compound; space group; system; method; remark; result
β-Si3N4(0001) surface terminated with 6.0 OH and 6.0 NH per nm²; -; "band of the bend of NH bonded to two Si (mixed with the torsion of OH bonded to Si; the lower in wavenumber of 2 such; one mode per cell) at the reacting site before the step O-H* + SiMe3(NMe2) → O-SiMe3* + HNMe2, cell covering 1.5 square nanometres"; rev-vdW-DF2; such values missed their lab check in r2SCAN+rVV10; harmonic wavenumber 818 cm-1
low-cristobalite SiO2(101) (single-silanol coverage: 4.9 nm⁻²); -; "band of the O-H stretch of weakly hydrogen-bonded OH bonded to Si (the lower in wavenumber of 2 such; one mode per cell) at the reacting site before the step O-HfBr3* + NH3 → O-HfBr2(NH2)* + HBr (earlier: HfBr4 binds at O-H and loses Br as HBr), cell covering 1.6 square nanometres"; rev-vdW-DF2; such values missed their lab check in r2SCAN+rVV10; harmonic wavenumber 3478 cm-1
amorphous InGaZnO4 with a surface OH density of 6.9 nm⁻²; -; band of the torsion of OH bonded to Ga (one mode per cell) at the reacting site before the step O-H* + Si2Cl6 → O-Si(SiCl3)Cl2* + HCl (SiCl3 = trichlorosilyl), cell covering 1.2 square nanometres; r2SCAN+rVV10; "such values missed their lab check in r2SCAN+rVV10; one small patch, and a learned potential made the glass"; "harmonic wavenumber 521 cm-1; harmonic wavenumber with D in place of H 376 cm-1"
Ru(0001), with a quarter layer of O in hcp hollows (2×2); -; "band of the bend of CH bonded to two C and Ru (mixed with the C-C stretch of CH bonded to two C and Ru; the 2nd highest in wavenumber of 7 such; 2 modes per cell) at the reacting site after the step RuCp2 → Ru(C5H5)* + C5H5*, 1.0 nm² cell"; PBEsol; "such values missed their lab check in r2SCAN+rVV10; the product may have lower forms"; harmonic wavenumber (intensity-weighted mean) 1338 cm-1
Ge-topped Si(001)-2×1 surface, otherwise adsorbate-free; -; band of the antisymmetric Si-H stretch of SiH2 bonded to two Ge (one mode per cell) at the reacting site before the step SiH2* → SiH* + H* (bridging neighbouring atoms of two dimers in one row (Ge and Ge)), cell covering 2.4 square nanometres; rev-vdW-DF2; -; harmonic wavenumber 2097 cm-1
ferroelectric orthorhombic HfO2; -; defect pair of an oxygen interstitial and silicon on the hafnium site (O_i–Si_Hf), charge -2, at a 3-fold site of O, C1 symmetry, local vibrational mode: the highest of 3 found about its light atoms, mainly a stretch of Si-O; PBEsol at r2SCAN's lattice; its lab check passed, but had no case like this; harmonic wavenumber 828 cm-1
sapphire (Al2O3); -; defect pair of zirconium on the aluminum site and nitrogen on the oxygen site (Zr_Al–N_O), charge 0, C1 symmetry, local vibrational mode: the only one, mainly a stretch of Zr-N; HSE06 at r2SCAN's lattice; its lab check passed, but had no case like this; harmonic wavenumber 978 cm-1
wurtzite AlN; P63mc; Si on Al's site next to a vacancy of Al, charge +1, C1 symmetry, local vibrational mode: the only one, mainly a stretch of N-Si; PBEsol at r2SCAN's lattice; "the ground state's spin is unsure; may lie within the host's longitudinal optical band"; harmonic wavenumber 871 cm-1
hydroxylated wurtzite ZnO(0001), with 5.6 bridging OH per nm²; -; "band of the Zn-O stretch of OH bonded to Hf and Zn (mixed with the Zn-O stretch of O bonded to Hf and Zn; one mode per cell) at the reacting site after the step O-H* + HfCl4 → O-HfCl3* + HCl, 1.1 nm² cell"; rev-vdW-DF2; "such values missed their lab check in r2SCAN+rVV10; the slab has an unscreened polarization field; the product may have lower forms"; harmonic wavenumber 425 cm-1
pristine Mo(110); -; "band of the bend of CH bonded to two C and three Mo (mixed with the C-C stretch of C bonded to three C and Mo; the 4th highest in wavenumber of 4 such; one mode per cell) at the reacting site after the step Pt(MeCp)Me3 → Pt(MeCp)Me2* + Me*, cell covering 1.1 square nanometres"; rev-vdW-DF2; "such values missed their lab check in r2SCAN+rVV10; other bonds also changed, which the equation doesn't show; the product may have lower forms"; harmonic wavenumber 897 cm-1
4H-SiC; P63mc; C on Si's site next to Ti on Si's site, 4H polytype, charge -1, C1 symmetry, local vibrational mode: the 2nd highest of 5, mostly of atoms other than the defect's C, in a phonon gap; RPBE at r2SCAN's lattice; its lab check passed, but had no case like this; harmonic wavenumber (96-site cell, one k-point) 716 cm-1